Calculated properties

Rh2Al8Si (space group C2/m)
functional: DFT-r2SCAN
remark: metallic, and in good metals electrons carry most of the heat
B/G ratio: 1.82
speed of longitudinal sound waves: 6.98 km/s
transverse speed of sound: 3.93 km/s
average sound speed v_avg: 4.38 km/s
TD: 526 K
minimum lattice thermal conductivity: 1.3 W m⁻¹ K⁻¹